DFT results

orthorhombic CsNa2FeO3 (Cmcm, #63)
functional: r2SCAN+U
site magnetic moment (max.): 3.65 μ_B
μ0M: 0.00 T
energy by which FM order is favored over the best competing order: -157 meV per magnetic atom

rhombohedral Fe3NiSi (R-3m, #166)
functional: r²SCAN
site magnetic moment (max.): 2.94 μ_B
μ0M: 1.65 T
absolute spin polarisation at the Fermi level: 35 %
energy by which FM order is favored over the best competing order: 31 meV per magnetic atom